Simulation summary

Sc3Ni4Sn2Si2 in Immm by r²SCAN → interband ε2 at 3 eV 13, interband ε2 at 5 eV 9.0
Y2Cu5Zn12 in R-3m by r²SCAN → absorption cross section per particle volume (C_abs/V) for a small sphere immersed in water, 400 to 700 nm 21 μm²/μm³, absorption cross section per particle volume (C_abs/V) for a small sphere immersed in water, 700 to 1350 nm 2.9 μm²/μm³
Sc3CrO6 (scandium chromium oxide) in R-3, #148 by r2SCAN+U → electron occupation of the 3d subshell per scandium atom 1.2, centre of gravity of the occupied Sc 3d states with respect to the top of the valence band -3.59 eV, electron occupation of the 3d subshell per chromium atom 4.1, centre of gravity of the occupied Cr 3d states with respect to the top of the valence band -2.16 eV, electron occupation of the 2p subshell per oxygen atom 5.0, centre of gravity of the occupied O 2p states with respect to the top of the valence band -3.19 eV
Rb3Al2H9 in P63/mmc by r²SCAN → cell volume per atom 16 Å^3/atom
Ba4NaSb3O in I4/mcm, #140 by r2SCAN+rVV10 → magnitude of e²qQ/h at the Ba site 49.6 MHz, highest ν_NQR(Ba) 28.5 MHz, O-site Vzz -0.28 ×10²¹ V/m², electric field gradient asymmetry η at the oxygen nucleus 0.00, magnitude of e²qQ/h at the O site 0.176 MHz, highest ν_NQR(O) 0.053 MHz
VAu5 in Cmmm by r²SCAN → electron occupation of the 3d subshell per vanadium atom 3.8, normalized first moment of the occupied V 3d projected density of states about EF -1.48 eV, electron occupation of the 5d subshell per gold atom 9.7, normalized first moment of the occupied Au 5d projected density of states about EF -4.56 eV
Mg4IrPtGe2 (magnesium iridium platinum germanide) in P-6m2, #187 by r²SCAN (remark: metallic, and in good metals electrons carry most of the heat) → K/G 1.67, longitudinal wave velocity 5.05 km/s, sound velocity vT (shear mode) 2.92 km/s, Debye-averaged speed of sound 3.24 km/s, θD 372 K, minimum lattice thermal conductivity 0.90 W/(m K)
TaPbSbO6 in P-31c, #163 by r²SCAN → E_hull 51 meV/atom, cohesion energy 5.48 eV atom⁻¹, ρ_calc 7.62 g/cm^3, energy of formation including the spin-orbit interaction -2.063 eV atom⁻¹
Cs2ThI2Br4 in I4/mmm by r2SCAN+rVV10 shifted to the HSE06 gap → refractive index at 589 nm (E ⊥ c) 1.91, RI at 589 nm (along c) 1.96
Li3CrH7 (lithium chromium hydride) in Cm, #8 by r²SCAN → average electron effective mass 2.30 mₑ
Pd9Au2Bi in P4/mmm by r²SCAN → Pd 4d contribution to N(EF) in states per eV per Pd atom 0.89, Au 5d contribution to N(EF) in states per eV per Au atom 0.11, Bi 6s contribution to N(EF) in states per eV per Bi atom 0.036, Bi 6p contribution to N(EF) in states per eV per Bi atom 0.23
Ir2Te3 (iridium telluride) in R-3c, #167 by HSE → calculated minimum direct band gap 0.58 eV, calculated SOC-corrected band gap 0.00 eV
Cu-Au compound Cu8Au in I4/mmm, #139 by r²SCAN → formation enthalpy 0.0 eV atom⁻¹
C14H16CuN2O6 in P2_1/c, #14 by r2SCAN+rVV10 → magnetic moment per atom 0.0 Bohr magnetons per atom
Ta-Rh-In compound Ta4Rh5In in P4/mmm, #123 by r²SCAN → mean imaginary part of the interband dielectric function from 800 to 2500 nm 26
Ti4PS5 in C2/m, #12 by r²SCAN → real part of the dielectric constant at a wavelength of 633 nm 3.5, imaginary permittivity ε″ at 633 nm 9.8